Computed values

monoclinic ZrO2 [P21/c], Pb on Zr's site, net spin 0 μB at charge 0 and 1 μB at charge -1 / hybrid DFT (HSE06) (remark: one charge is never the lowest (negative U)) / (1−/0) level relative to the valence band maximum 3.23 eV / (1−/0) level's depth below the conduction band minimum 2.06 eV
Hf0.5Zr0.5O2 (Pca2₁), clamped to the polar phase's (101) plane at -2% biaxial strain, in its own lowest orientation, one quasi-random Hf16Zr16O64 cell / HSE06 on r2SCAN+rVV10 geometries (remark: not checked against measurements) / calculated band-gap energy 5.8 eV